1. Hf3W2Ga3H in P63/mcm: a learned potential, quasi-harmonic to first order, on a structure that the potential relaxed and DFT didn't α_L (directional avg., 300 K, ML potential) 9.8 ppm/K, mean linear thermal expansion coefficient from 300 to 1000 K predicted by a machine-learning potential 10.7 ppm/K, MLIP-predicted mode-averaged Gruneisen parameter at T = 300 K 2.10, MLIP-predicted isochoric thermal pressure coefficient at 300 K 5.09 MPa/K, α_a(300 K) from a machine-learned interatomic potential 9.5 ppm/K, linear thermal expansivity parallel to b at T = 300 K (machine-learned force field) 9.5 ppm/K
2. double perovskite cesium sodium lanthanum chloride: r2SCAN, of the electrons alone, at long wavelengths birefringence Δn 0.000, refractive index 1.630
3. SrHg2Al2 in I4/mmm: r2SCAN solar absorptance of a flat surface 39 %, plasmonic figure of merit −ε′/ε″ at 555 nm 0.24, R at 555 nm 61 %, visible light transmittance of a film 10 nm thick 17 %, 555 nm reflectivity contrast between light polarizations 7 points, principal plasma energy ratio ħω_p,mid/ħω_p,max 1
4. tetragonal LiPt₂Bi₃ in P-4m2, #115: PBE enthalpy of formation -0.31 eV atom⁻¹
5. trigonal Y₂UO₆ in P-3m1, #164: HSE06 calculated electronic band gap 3.23 eV
6. tetragonal TiTcRuSb in P4mm, #99: r2SCAN+rVV10 net magnetic moment μ 0.00 μB/atom
7. Cs2K2ZnP2 in R-3m: r2SCAN+rVV10 volume 37.6 Å³/atom
8. orthorhombic Li₂SnTeO₆ in Pnn2, #34: r2SCAN enthalpy of formation -1.75 eV atom⁻¹